PBEsol predicts that the $\mathrm{V_{Se}}^{×}$ defect in KAg$_{2}$SbSe$_{4}$ (space group I$\bar{4}$2m, tetragonal) (32-atom cell) has a N(E) within ~0.4 eV of E$_{F}$ of 0.123 states/eV per atom.